{"compound": "N vacancy near the interface of SiO2 on Si3N4 (model 2)", "system": "depth in a-Si3N4 = 0.0 Å, relative to interface 1", "method": "r2SCAN", "remark": "one site in one model; a metastable level in HSE06; the glass itself may hold the carrier; the defect moves or rebonds away from this site; includes a wider rearrangement of the stack; its rebonding leaves an atom further out short of a bond; an unsure charge correction; the same calculation in HSE06 missed its lab check", "thermodynamic charge-state transition energy (+3/+2) measured from the valence band top of amorphous Si3N4 [eV]": 0.11}